Computed values

- TiZn, (110) slab, about 9 Å thick, with Al for the outermost Zn: DFT (PBEsol) density of states within about 0.2 eV of the Fermi level 0.967 states/eV per atom, spin polarisation near the Fermi level -9.09 %, largest spin moment on one atom 0.240 μB